silanol-terminated SiO2 (α-cristobalite, (101) face) with 4.9 single ≡Si–OH sites per nm², surface O atom (bonded to Si, and to Ni of the adsorbate; 0.2 Å below the adsorbate-free surface's top heavy atom) beside the adsorbed product of the step O-H* + Ni(acac)2 → O-Ni(acac)* + Hacac, θ = 0.61 nm⁻² by r2SCAN ΔSCF on r2SCAN+rVV10 geometries (remark: its lab check passed, but had no case like this; the product may have lower forms) -> BE(O 1s) relative to E_vac of the surface prior to adsorption (single-line experimental calibration) 535.94 eV, O 1s core-level shift with respect to the substrate line -2.04 eV, O 1s XPS shift due to initial-state effects, measured from the substrate's own peak -1.35 eV, relaxation contribution to the O 1s chemical shift with respect to the substrate peak -0.69 eV